First-principles data

With r²SCAN+rVV10, from the elastic constants, we obtain for CsPaSe3 [Pm-3m] a v_L (polycrystal) of 4.07 km/s, a S-wave velocity V_S of the polycrystalline aggregate of 2.25 km/s and a Debye temperature θ_D calculated from elastic constants of 225 K.

With r²SCAN, from the elastic constants, we obtain for CuAlSnS4 [Imma] a v_L (polycrystal) of 5.90 km/s, a S-wave velocity V_S of the polycrystalline aggregate of 3.25 km/s and a Debye temperature θ_D calculated from elastic constants of 400 K.

With r²SCAN, from the elastic constants, we obtain for KGd2N2 [I4/mmm] a v_L (polycrystal) of 3.76 km/s, a S-wave velocity V_S of the polycrystalline aggregate of 2.30 km/s and a Debye temperature θ_D calculated from elastic constants of 237 K.